Computed values

## Cu$_{6}$MgO$_{8}$ [No. 225]
r2SCAN meta-GGA results
DOS at E$_{F}$: 0.17 per eV per atom

## Tl$_{2}$CrU$_{2}$S$_{6}$ [No. 12]
r2SCAN+rVV10 results
DOS at E$_{F}$: 0.26 per eV per atom

## Ca$_{2}$Pd$_{3}$Bi$_{2}$ [No. 12]
r2SCAN meta-GGA results
DOS at E$_{F}$: 0.44 per eV per atom

## Y$_{3}$Co$_{2}$Ga$_{3}$ [No. 63]
r2SCAN meta-GGA results
DOS at E$_{F}$: 0.53 per eV per atom

## Ti$_{5}$Rh$_{3}$ [No. 229]
r2SCAN meta-GGA results
DOS at E$_{F}$: 1.18 per eV per atom

## TlCrSeO$_{6}$ [No. 149]
r2SCAN meta-GGA results
DOS at E$_{F}$: 0.034 per eV per atom

## Pd$_{2}$RhO$_{6}$ [No. 136]
r2SCAN meta-GGA results
DOS at E$_{F}$: 0.38 per eV per atom

## TiPdP [No. 189]
r2SCAN meta-GGA results
DOS at E$_{F}$: 0.47 per eV per atom

## YMgPd$_{2}$ [No. 123]
r2SCAN meta-GGA results
DOS at E$_{F}$: 0.34 per eV per atom

## Sr$_{3}$Zn$_{3}$Al$_{8}$ [No. 71]
r2SCAN meta-GGA results
DOS at E$_{F}$: 0.37 per eV per atom

## Sc$_{3}$RhPt$_{3}$ [No. 148]
r2SCAN meta-GGA results
DOS at E$_{F}$: 0.47 per eV per atom

## RhZn [C2/m]
r2SCAN meta-GGA results
DOS at E$_{F}$: 0.39 per eV per atom

## Mg$_{2}$AuAl$_{3}$ [No. 194]
r2SCAN meta-GGA results
DOS at E$_{F}$: 0.25 per eV per atom

## Pd$_{4}$Cu$_{5}$Au [No. 123]
r2SCAN meta-GGA results
DOS at E$_{F}$: 0.28 per eV per atom

## LaScNi$_{2}$P$_{2}$ [No. 164]
r2SCAN meta-GGA results
DOS at E$_{F}$: 0.34 per eV per atom

## MgZr$_{2}$Zn$_{2}$ [No. 65]
r2SCAN meta-GGA results
DOS at E$_{F}$: 0.72 per eV per atom

## Zr$_{2}$Ti$_{4}$Zn$_{3}$N$_{3}$ [No. 15]
r2SCAN meta-GGA results
DOS at E$_{F}$: 0.45 per eV per atom

## La$_{2}$Pt$_{3}$InSi$_{4}$ [No. 115]
r2SCAN meta-GGA results
DOS at E$_{F}$: 0.31 per eV per atom

## Y$_{4}$TiIr$_{5}$ [No. 123]
r2SCAN meta-GGA results
DOS at E$_{F}$: 0.36 per eV per atom

## Hf$_{2}$Cr$_{3}$Co [No. 12]
r2SCAN meta-GGA results
DOS at E$_{F}$: 0.69 per eV per atom

## Tc$_{2}$Br$_{8}$F [No. 2]
r2SCAN+rVV10 results
DOS at E$_{F}$: 0.44 per eV per atom

## In$_{3}$Sn [No. 12]
r2SCAN meta-GGA results
DOS at E$_{F}$: 0.45 per eV per atom

## TlCuOsO$_{5}$ [No. 15]
r2SCAN+U results
DOS at E$_{F}$: 0.11 per eV per atom

## Ba6SeS3Br2 [C2/m]
r2SCAN+rVV10 results
DOS at E$_{F}$: 0.34 per eV per atom